Simulation summary

DFT (r2SCAN) run on near-interface hydrogen interstitial in SiO2/Si(001) model 3, interface 1, 8.3 Å deep in Si, 2 bonded Si neighbours when charged +1, 1 when charged -1 (remark: one site in one model; the same calculation in HSE06 missed its lab check) finished: Fermi energy relative to the Si VBM at which charge states +1 and -1 are equally stable = 0.54 eV